Crystal  Symmetry  System  Theory  Free-carrier plasma frequency ω<sub>p</sub> [eV]
CsCl-type zirconium cobalt  -  -  r2SCAN, from the optical spectrum  5.12
Rb3Au7  Cmmm  -  r2SCAN+rVV10, from the optical spectrum  3.48
BaSr3Pt2  P-3m1  -  r2SCAN, from the optical spectrum  2.24
3R-CNb<sub>2</sub>S<sub>2</sub>  -  -  r2SCAN+rVV10, from the optical spectrum  3.97
GaPdRh  Pnma, no. 62  -  r2SCAN, from the optical spectrum  3.41
Sr2Mg17  R-3m  -  r2SCAN, from the optical spectrum  3.99
HfRh<sub>2</sub>Zn  Fm-3m, no. 225  -  r2SCAN, from the optical spectrum  2.94
Ge<sub>2</sub>K<sub>2</sub>Mo  R-3, no. 148  wavelength: 555, thickness: 200  r2SCAN, from the optical spectrum  2.14